Calculated properties

We ran PBEsol on HSE06 geometries on tungsten in an interstitial position in corundum (Al2O3) (charge +1, spin 1/2, about Ci symmetry, nucleus: Al with 6 O at 1.83 to 1.98 Å, 3.69 Å from the atom with the most spin, mean of 2 alike) and found that its local spin population from Voronoi analysis is 0.001 electrons.

We ran DD-PBE0 on HSE06 geometries on a vacancy of Si next to interstitial H in zinc-blende SiGe (F-43m) (an ordered alloy, charge -1, spin 1, about C3v symmetry, nucleus: Si with 4 Ge at 2.40 Å, 2.4 Å from the atom with the most spin, mean of 3 alike) and found that its local spin population from Voronoi analysis is 0.028 electrons.

When interstitial Ti in monoclinic HfO2 (P21/c) (charge +1, spin 1/2, about Ci symmetry, nucleus: Hf with 7 O at 2.03 to 2.24 Å, 3.3 Å from the atom with the most spin, mean of 2 alike) is calculated with PBEsol on HSE06 geometries, the local spin population from Voronoi analysis is 0.002 electrons.

We ran r2SCAN on HSE06 geometries on a boron-vacancy complex (B(C)–V(C)) in cubic diamond (C) (charge -1, spin 1, about C3v symmetry, nucleus: C with 4 C at 1.54 to 1.55 Å, 2.45 Å from the atom with the most spin, mean of 6 alike) and found that its local spin population from Voronoi analysis is 0.032 electrons.

When a zinc-on-gallium antisite in monoclinic InGaZnO4 (P2/m, no. 10) (Ga and Zn ordered in rows, charge +1, spin 1, about Cs symmetry, nucleus: Zn with 4 O at 1.94 to 1.99 Å, 2.47 Å from the atom with the most spin, mean of 2 alike) is calculated with PBEsol on HSE06 geometries, the local spin population from Voronoi analysis is 0.037 electrons.

We ran HSE06 on a substitutional boron impurity at the carbon site in 4H-SiC (4H polytype, charge +1, spin 1, on the quasi-cubic site of C, about Cs symmetry, nucleus: Si with 4 C at 1.88 to 1.90 Å, 3.21 Å from the atom with the most spin) (remark: the ground state is unsure) and found that its local spin population from Voronoi analysis is 0.008 electrons, its atomic s spin population ρs (PAW sphere) is -0.001 electrons, its net p-electron spin within the atom's projector augmented-wave sphere is 0.008 electrons and its d-orbital spin population in the atom's PAW sphere is 0.003 electrons.

When interstitial H in Si2N2O (Cmc21) (charge 0, spin 1/2, about Cs symmetry, nucleus: Si with 1 O at 1.62 Å and 3 N at 1.72 to 1.73 Å, 2.87 Å from the atom with the most spin, mean of 2 alike) is calculated with r2SCAN on HSE06 geometries (remark: this charge is never the stable one), the local spin population from Voronoi analysis is -0.001 electrons.

We ran r2SCAN on HSE06 geometries on C on Si's site next to Zn on Si's site in diamond cubic Si (Fd-3m) (charge -1, spin 1/2, about Cs symmetry, nucleus: Si with 3 Si at 2.34 to 2.36 Å and 1 Zn at 2.42 Å, 3.78 Å from the atom with the most spin) and found that its local spin population from Voronoi analysis is 0.006 electrons.

We ran HSE06 on F on O's site next to interstitial H in HfZrO4 (Pc) (polar orthorhombic phase, Hf and Zr in alternate (001) planes, charge -1, spin 1/2, on the O site with 1 Hf and 2 Zr at a mean 2.11 Å, about C1 symmetry, nucleus: Zr with 6 O at 2.12 to 2.48 Å, 1 F at 2.15 Å and 1 H at 2.16 Å, with the most spin) (remark: this charge is never the stable one) and found that its local spin population from Voronoi analysis is 0.365 electrons, its atomic s spin population ρs (PAW sphere) is 0.035 electrons, its net p-electron spin within the atom's projector augmented-wave sphere is 0.001 electrons, its d-orbital spin population in the atom's PAW sphere is 0.267 electrons and its f component of the site's PAW-sphere spin magnetisation is 0.001 electrons.

When a substitutional titanium impurity at the silicon site in beta-Si3N4 (charge -1, spin 1/2, about Cs symmetry, nucleus: Si with 4 N at 1.67 to 1.74 Å, 3.13 Å from the atom with the most spin) is calculated with DD-PBE0 on HSE06 geometries, the local spin population from Voronoi analysis is 0.004 electrons.

When the phosphorus–vacancy complex (P(Si)–V(Si)) in α-quartz SiO2 (charge 0, spin 1/2, about C1 symmetry, nucleus: Si with 4 O at 1.60 to 1.61 Å, 4.16 Å from the atom with the most spin) is calculated with r2SCAN on HSE06 geometries, the local spin population from Voronoi analysis is 0.000 electrons.

When a vacancy on the oxygen sublattice in rutile TiO2 (P42/mnm, no. 136) (charge 0, spin 1, about C1 symmetry, nucleus: Ti with 6 O at 1.98 to 2.05 Å, 5.45 Å from the atom with the most spin) is calculated with r2SCAN on HSE06 geometries, the local spin population from Voronoi analysis is 0.498 electrons.